SnCdCuAgSe4 in I-4 was studied in r2SCAN, where its elastic modulus equals 45 GPa.

the tin telluride Sn3Te4 in R-3m was studied in r2SCAN+rVV10, where its weighted surface energy of the Wulff shape equals 0.29 J/m², its Wulff area ratio A_{hkl}/A_total for the dominant form equals 39 %, its degree of flatness of the equilibrium particle shape equals 2.185, its particle elongation (Gibbs–Wulff construction) equals 1, its Wulff crystal sphericity equals 0.83 and its formation energy of a 5 nm nanoparticle equals -0.170 eV per atom.

The (1-10) face of ScNH3Cl3 in P-1 was studied in r2SCAN, where its E_surf equals 0.11 J/m².

the copper tantalum oxide Cu3Ta7O19 in P63/m was studied in HSE06, where its theoretical direct band gap equals 2.63 eV.

The (111) surface of Ag4ZnGa in Pnma was studied in RPBE, where its work function equals 4.04 eV.

Within r2SCAN, the cerium neptunium oxide Ce3NpO8 in R-3m is found to have a particle elongation (Gibbs–Wulff construction) of 1, a degree of flatness of the equilibrium particle shape of 1, a Wulff area ratio A_{hkl}/A_total for the dominant form of 75 %, a weighted surface energy of the Wulff shape of 0.882 J/m², a formation energy of a 5 nm nanoparticle of -3.609 eV per atom and a Wulff crystal sphericity of 0.85.

Within r2SCAN, Ca2Rh2Al intermetallic in Immm is found to have a current spin polarization (I_maj − I_min)/(I_maj + I_min) of 0.00 %, a lowest Drude plasma frequency in any crystal direction of 3.52 eV, a highest Drude plasma frequency along any direction of 5.78 eV, a ρλ product of 14.8 10⁻¹⁶ Ω m², a product of bulk resistivity and mean free path along the most favourable axis of 10.8 10⁻¹⁶ Ω m² and a resistivity–mean free path product along the least favorable axis of 23.5 10⁻¹⁶ Ω m².

Within the study of adsorption in HSE06 (starting from r2SCAN's structures), the (001) face of orthorhombic Sr2Ge (remark: at this coverage) is found to have a H adsorption energy (HSE06) of 0.00 eV.

KAuCd3 intermetallic in Cmcm was studied in r2SCAN, where its average volume per atom equals 26.9 Å³ per atom.

Within r2SCAN+rVV10, without spin-orbit coupling, over all directions, the strontium lanthanum gold sulfide SrLaAuS3 in Cmcm is found to have an electron effective mass m* of 0.34 m_0.

Within RPBE against the same mixture relaxed again, WMnPt6 intermetallic in P4/mmm (compare: mixture) is found to have a RPBE energy relative to the mixture of competing phases of 46 meV per atom.

Pb3TiO5 in P21 was studied in r2SCAN, where its K_0 equals 25 GPa.